Simulation summary

LDA predicts that B6N5As in R32, no. 155 (P = 3 GPa) has a hole conductivity effective mass (directional harmonic mean) of 0.469 m₀.
LDA gives Au2GeS3 in Fdd2, no. 43 a hole conductivity effective mass (directional harmonic mean) of 0.850 m₀.
RPBE predicts that CdZn3O4 in Cm, no. 8 has a hole conductivity effective mass (directional harmonic mean) of 0.293 m₀.
BLYP predicts that Co2OS in P-6m2, no. 187 has a ΔHf of -0.40 eV atom⁻¹.